With r²SCAN, we obtain for an ordered Mg0.2Cd0.4Hg0.4Te(010) slab (#44) (t_film = 9.2 Å) a calculated smallest direct gap of 1.439 eV.